Simulation summary

DFT (r2SCAN) gives YCuSb2 (P4/nmm, tetragonal) a heat of formation of -0.7 eV atom⁻¹.